[DFT-r2SCAN] full-Heusler Ru2MnGe: volume = 13.3 Å³/atom